Ag1 Cu1 Rb2 Se4 Zn2 in C2/m, no. 12 by DFT (LDA) (remark: doubtful: it includes the strain energy of another functional's geometry) => energy of mixing from RbAgZnSe2 and RbCuZnSe2 in the Cmme structure -0.727 meV/atom